Co$_{4}$HfZrSi$_{4}$ [P4/mmm], +2.4% [110] uniaxial strain; r2SCAN meta-GGA; volume: 13.3 Å³ per atom
Ba$_{2}$CsAsBr$_{2}$ [P$\bar{6}$m2], -0.75% biaxial strain in the (0001) plane; GGA-PBE; strain normal to the (0001) plane: 0.393 %
Mg$_{5}$SSe$_{3}$Te [Imm2]; PET-OMat-S (machine-learned potential); energy of formation: -1.19 eV per atom
rutile TaO$_{2}$ [P4$_{2}$/mnm], external pressure of 6 GPa; GGA-PBEsol; lattice constant a: 4.921 Å; lattice constant c: 2.835 Å; density: 10.30 g/cm³; mean distance to the nearest neighbour: 1.993 Å [lab value: TaO2 (tetragonal, P42/mnm) at ambient pressure: a = 4.709, c = 3.065 Å, density 10 g/cm³ (298 K)]
Pb6C5Ge [P3m1]; r²SCAN+rVV10; density of states within about 0.4 eV of the Fermi level: 0.297 states/eV per atom
MoS$_{2}$, sheet, -1.6% in-plane biaxial strain; PET-OMAD-S (machine-learned potential); lowest optical phonon at the zone centre (negative if imaginary): 273.7 cm⁻¹
Bi$_{2}$O$_{3}$ [R$\bar{3}$c]; GGA-PBEsol (remark: doubtful); lattice constant c: 13.91 Å
RuNiAl3 [I4mm]; GGA-PBEsol; density of states within about 0.2 eV of the Fermi level: 0.321 states/eV per atom